DFT (r2SCAN) predicts that Ta₂Ni₃Pt₂ [No. 12] has a mean atomic volume of 13.8 Å³/atom.